Computed values

(101)-oriented alpha-cristobalite SiO₂ with 4.9 Q3 Si-OH surface sites per nm², band of the bend of CH bonded to two C and Ru (mixed with the C-C stretch of CH3 bonded to C; C-C stretch of CH2 bonded to C and Ru; the higher in wavenumber of 2 such; one mode per cell) at the reacting site after the step O-H* + Ru(EtCp)(dmpd) → O-Ru(dmpd)* + EtCpH (dmpd = 2,4-dimethylpentadienyl), 1.6 nm² cell | rev-vdW-DF2 (remark: not checked against measurements; the product may have lower forms) | IR intensity per cell with the field normal to the surface 0.0 km/mol
clean silicon (100) surface with p(2×2) dimer buckling, band of the bend of CH bonded to two C and Hf (mixed with the C-C stretch of CH bonded to two C and Hf; the 3rd highest in wavenumber of 6 such; one mode per cell) at the reacting site after the step HfCp(NMe2)3 → Hf(C5H5)(NMe2)2* + NMe2*, 1.2 nm² cell | PBEsol (remark: not checked against measurements; the product may have lower forms; rough, from few k-points) | infrared intensity per cell, sum of the two in-plane polarizations 30 km/mol
β-Si3N4(0001) with 6.0 NH2 and 6.0 NH per nm², band of the scissor of NH2 bonded to Hf and N (mixed with the scissor of NH2 bonded to Hf and Si; one mode per cell) at the reacting site after the step N-HfCl3* + N2H4 → N-HfCl2(NHNH2)* + HCl (earlier: HfCl4 binds at N-H and loses Cl as HCl), 1.5 nm² cell | PBEsol (remark: not checked against measurements; the product may have lower forms; rough, from few k-points) | infrared intensity per cell, sum of the two in-plane polarizations 16 km/mol
amorphous InGaZnO₄ with a surface OH density of 6.9 nm⁻², band of the O-H stretch of OH bonded to Ga (one mode per cell) at the reacting site after the step O-H* + O-AlMe2* → (O)2AlMe* + CH4 (earlier: AlMe3 monomer binds at O-H and loses Me as CH4), 1.2 nm² cell | PBEsol (remark: not checked against measurements; one small patch, and a learned potential made the glass; another conformer than in r2SCAN+rVV10; the product may have lower forms) | IR intensity per cell with the field normal to the surface 11 km/mol